Calculated properties

r2SCAN+rVV10 run on initially clean HfN(100) after adsorption of 1.2 F atoms per nm², 0.81 nm^2 surface supercell (remark: from a provisional projection) finished: back-bond strength as mean ICOHP before modification, Hf–N bonds that stay intact at surface Hf bonding to 1 added F = -4.08 eV, ⟨ICOHP⟩ of intact Hf–N backbonds, after modification, surface Hf with 1 added F = -3.66 eV
r2SCAN+rVV10 run on initially clean ZrN(100) after adsorption of 1.2 O atoms per nm², 0.84 nm^2 surface supercell (remark: a rebuilt layer, which a real surface needn't reach; from a provisional projection) finished: back-bond strength as mean ICOHP before modification, Zr–N bonds that stay intact at surface Zr bonding to 1 added O = -3.58 eV, ⟨ICOHP⟩ of intact Zr–N backbonds, after modification, surface Zr with 1 added O = -2.91 eV